{"formula": "amorphous InZnO_x (In/Zn = 1/5)", "case": "O atom (bonded to 4 Zn; 2.94 Å from the defect) at an O vacancy (charge +2; the missing O was bonded to 4 Zn; nearest metals Zn at 1.9 Å, Zn at 2.2 Å, Zn at 2.5 Å, Zn at 2.5 Å and Zn at 3.3 Å)", "xc": "r2SCAN", "remark": "such values missed their lab check; a learned potential made the glass", "¹⁷O NMR quadrupolar coupling parameter C_Q [MHz]": 3.77, "asymmetry parameter η of the electric field gradient tensor": 0.28}
{"formula": "low quartz (SiO2)", "case": "Si-site Hf paired with interstitial Cu, charge 0, spin 1/2, about C1 symmetry, nucleus: O with 1 Si at 1.59 Å and 1 Hf at 1.98 Å, 2.56 Å from the atom with the most spin", "xc": "r²SCAN on HSE06 geometries", "remark": "this charge is never the stable one; in a test radical the isotropic part was over 25% off the all-electron value", "isotropic hyperfine interaction with the oxygen-17 nucleus [MHz]": -51.5, "¹⁷O dipolar hyperfine coupling T (A∥ = a_iso + 2T) [MHz]": -15.2}